r2SCAN+rVV10 predicts that a single layer of SnS-type SiGeSeTe with Si and Se in the upper sublayer and Ge and Te in the lower sublayer (zigzag-polarized form, at the polar phase's lattice) (remark: not checked against measurements; the gap closes away from the polar form, so it's sensitive to the k-mesh) has an energy measured from that of the polar phase of 533.27 meV per 4-atom cell.

r2SCAN+rVV10 predicts that a single layer of SnS-type SnSiSSe with Si and Se in the upper sublayer and Sn and S in the lower sublayer (zigzag-polarized form, at the polar phase's lattice) (remark: not checked against measurements; the gap closes away from the polar form, so it's sensitive to the k-mesh) has an energy measured from that of the polar phase of 599.97 meV per 4-atom cell.